Calculated properties

Q: What does RPBE//rev-vdW-DF2 give for Al(CH3)F adsorbed on Rh(111) (remark: the same calculation in rev-vdW-DF2 missed its lab check; some starts fell apart, so it may be short-lived)?
A: The E_form using solid Al and CH4, HF and H2 gases as references is -1.73 eV.

Q: What does DD-PBE0 give for an interstitial N2 molecule in amorphous In-Ga-Zn oxide (In:Ga:Zn = 2:1:2) (at a site beside a void where it rests at charge 0 as an N2 molecule, with N bonded to In at 2.59 Å, and N bonded to no metal, Fermi level at the conduction band minimum, against N2 gas) (remark: a learned potential made the glass; not checked against measurements; without dispersion; one site in one model)?
A: The E^f (q = 0) is 0.90 eV.

Task: estimate the DD-PBE0 result for nitrogen substituting for oxygen in amorphous indium gallium zinc oxide (In:Ga:Zn = 1:3:2) (site: O, original coordination: 3 Ga (1.87, 1.87, 1.88 Å), Fermi level: CBM, reference states: ½N2 and ½O2) (remark: a learned potential made the glass; not checked against measurements, and a related check on crystals missed; a single hole may be bound too weakly; one site in one model).
Answer: E^f (q = 0) 4.51 eV

Task: estimate the RPBE//rev-vdW-DF2 result for cyclo[C(CH2CH3)(SiCl)CHCHCHCH] adsorbed on Ni/Si-terminated NiSi(010) (axes b < a < c) (remark: the same calculation in rev-vdW-DF2 missed its lab check).
Answer: formation energy referenced to gas-phase CH4, SiH4, HCl and H2 6.69 eV

Task: estimate the optB88-vdW//rev-vdW-DF2 result for CH3N adsorbed on Al/Co-terminated CoAl(110) (remark: the same calculation in rev-vdW-DF2 missed its lab check).
Answer: formation energy w.r.t. CH4(g) + NH3(g) + H2(g) 0.18 eV

Q: What does HISS give for oxygen vacancy near the a-HfO2/a-InGa3Zn2O8 interface (a-HfO2 side, 4.4 Å from interface 1, site with 3 Hf nearest neighbors, Fermi level at the valence band maximum of a-InGa3Zn2O8, O2 molecule reference) (remark: one site in one model; the defect moves or rebonds away from this site; a lower structure may be missing; not checked against measurements)?
A: The defect formation energy E_f for q = +2 is -4.79 eV.

Task: estimate the PBEsol result for the adatom in the W/bcc-W(110) system (extended 126-site supercell, bulk-truncated surface) (remark: not checked against measurements).
Answer: E_f (relative to bulk) 1.49 eV

Q: What does RPBE//rev-vdW-DF2 give for adsorbed CH3C(CH)NC(CH3)(O)O on Cu(111) (remark: the same calculation in rev-vdW-DF2 missed its lab check)?
A: The formation energy referenced to gas-phase CH4, NH3, H2O and H2 is 9.65 eV.

Q: What does rev-vdW-DF2 give for atomic Mo adsorbed on Mo(321) precovered with 7.2 Cl per nm² (1.11 nm² cell) (remark: this method missed its lab check on clean surfaces)?
A: The formation energy referenced to solid Mo is 0.54 eV and the ΔE_ads relative to the clean surface (positive = weaker adsorption) is 0.01 eV.

Q: What does DD-PBE0 give for F interstitial in amorphous In-Ga-Zn-O (In:Ga:Zn = 4:1:1) (fluoride site at q = -1, F–In bond lengths 2.20 and 2.26 Å, Fermi level at the CBM, referenced to ½F2) (remark: a learned potential made the glass; not checked against measurements; one site in one model; includes a lasting rearrangement of the glass)?
A: The E^f (q = -1) is -3.21 eV.

Task: estimate the r2SCAN result for N on O's site in amorphous In-Zn oxide (In:Zn = 1:1) (at an O site originally bonded to Zn at 1.97 Å, In at 2.17 Å, In at 2.17 Å, In at 2.22 Å, Fermi level at the conduction band minimum, against ½N2 and ½O2) (remark: a learned potential made the glass; not checked against measurements, and a related check on crystals missed; one site in one model; in a larger cell the conduction band may take its electrons).
Answer: E^f (q = +1) 5.47 eV

Task: estimate the DD-PBE0 result for amorphous InGaZnO4 (quenching rate = 270 K/ps) containing one interstitial N2 molecule (next to a void, where at charge 0 it settles as molecular N2, both N atoms lacking metal bonds, Fermi level at the bottom of the conduction band, N2 gas as the reference state) (remark: a learned potential made the glass; not checked against measurements; without dispersion; one site in one model).
Answer: E^f (q = 0) 0.22 eV

Task: estimate the HSE06 (relaxed in HSE06) result for F on O's site in amorphous In-Ga oxide (In:Ga = 2:1) (at an O site originally bonded to Ga at 1.86 Å, Ga at 1.94 Å, In at 2.26 Å, Fermi level at the conduction band minimum, against ½F2 and ½O2) (remark: a learned potential made the glass; not checked against measurements; one site in one model; includes a lasting rearrangement of the glass).
Answer: E^f (q = -1) 1.43 eV

Task: estimate the r2SCAN result for extra O atom at an interstitial site near the amorphous HfO2/amorphous In3GaZn2O8 interface (5.9 Å into the amorphous HfO2 from interface 1, bonded to 2 Hf + 1 O at charge +2, bonded to 3 Hf at charge -2, Fermi level at the VBM of amorphous In3GaZn2O8, against O2 molecules) (remark: one site in one model; includes a wider rearrangement of the stack; the defect moves or rebonds away from this site; not converged with the cell's size; not checked against measurements).
Answer: defect formation energy E_f for q = +2 1.70 eV and defect formation energy E_f for q = -2 1.46 eV

Q: What does r2SCAN give for extra H atom at an interstitial site near the amorphous Al2O3/amorphous InGa3Zn2O8 interface (z = 0.6 Å into a-InGa3Zn2O8 (z = 0 at interface 1), nearest bonded atoms 1 O at q = +1, 1 Ga and 1 Zn at q = -1, εF = ε_VBM of a-InGa3Zn2O8, μ set by molecular H2) (remark: one site in one model; the H stays a proton, with its electrons on the stack's own atoms; not converged with the cell's size; not checked against measurements)?
A: The defect formation energy E_f for q = 0 is 1.59 eV.

Task: estimate the HSE06 (relaxed in HSE06) result for the N2 interstitial in amorphous Ga-Zn oxide with a cation ratio of Ga:Zn = 5:1 (next to a void, where at charge 0 it settles as molecular N2, both N atoms lacking metal bonds, Fermi level at the bottom of the conduction band, N2 gas as the reference state) (remark: a learned potential made the glass; not checked against measurements; without dispersion; one site in one model).
Answer: E^f (q = 0) 1.11 eV

Task: estimate the RPBE//rev-vdW-DF2 result for AlH(CH3)2F adsorbate on Al-terminated γ-TiAl (110) (remark: the same calculation in rev-vdW-DF2 missed its lab check; some starts fell apart, so it may be short-lived).
Answer: E_form using solid Al and CH4, HF and H2 gases as references -0.82 eV

Q: What does optB88-vdW//rev-vdW-DF2 give for Mo(N(CH3)2)N adsorbed on Mo/N-terminated β-Mo2N(001) (remark: the same calculation in rev-vdW-DF2 missed its lab check)?
A: The E_form using solid Mo and CH4, NH3 and H2 gases as references is 1.16 eV.

Task: estimate the rev-vdW-DF2 result for cyclo[CH(Si)CHCHCHCH] adsorbed on Si/Ti-terminated Ti5Si3(0001) (remark: this method missed its lab check; the program warned about an electronic state; some starts fell apart, so it may be short-lived).
Answer: formation energy w.r.t. SiH4(g) + CH4(g) + H2(g) 4.44 eV

Q: What does RPBE//rev-vdW-DF2 give for Al(N(CH3)2)3I adsorbed on Al-terminated θ-CuAl2(001) (remark: the same calculation in rev-vdW-DF2 missed its lab check)?
A: The formation energy relative to Al(s), CH4(g), NH3(g), HI(g) and H2(g) is 4.25 eV.

Q: What does r2SCAN+rVV10//rev-vdW-DF2 give for adsorbed CH2NH2 on Si–Ti-terminated C54-TiSi2(131) (lattice constants ordered a < b < c) (remark: the same calculation in rev-vdW-DF2 missed its lab check)?
A: The formation energy w.r.t. CH4(g) + NH3(g) + H2(g) is 0.06 eV.

Task: estimate the rev-vdW-DF2 result for Hf(N(CH3)2)2(NH3)Cp adsorbed on Hf/N-terminated HfN(100) (remark: this method missed its lab check; the program warned about an electronic state).
Answer: E_form using solid Hf and CH4, NH3 and H2 gases as references 4.97 eV

Task: estimate the RPBE//rev-vdW-DF2 result for adsorbed Ti(HBr)(NH)Br2 on N/Ti-terminated TiN(100) (remark: the same calculation in rev-vdW-DF2 missed its lab check; some starts fell apart, so it may be short-lived).
Answer: E_form using solid Ti and HBr, NH3 and H2 gases as references -3.75 eV

Task: estimate the rev-vdW-DF2 result for Al(C2H5)(acac) adsorbed on Al/Ir-terminated IrAl(110) (acac: acetylacetonate) (remark: this method missed its lab check).
Answer: E_form using solid Al and CH4, H2O and H2 gases as references 2.44 eV